First-principles data

We ran r²SCAN on a neutral Cu vacancy in Cu3AgBe4 (P4/mmm) (Cu-rich) and found that its E_f is 1.14 eV.
When CsSr₂LaRu₄Ir₄Si₄As₄ (P4/mmm, No. 123) is calculated with r²SCAN, the shear modulus is 55 GPa and the Young's modulus is 136 GPa.